With DFT (r2SCAN), we obtain for ordered V3Sn0.75Si0.25 (Pmmm, orthorhombic) a V/N of 15 Å³ per atom. With DFT (r2SCAN), we obtain for Pt9Ga3B4 (P-62c) a magnetization M of 0.0 μB per atom. With r2SCAN+rVV10, we obtain for Rb2Pb2Ge2O7 (P-3m1) a shear modulus G of 27 GPa and a tensile modulus of 68 GPa. With DFT (r2SCAN), we obtain for 1:2 ordered perovskite barium magnesium niobate an E_f of -3.2 eV/atom.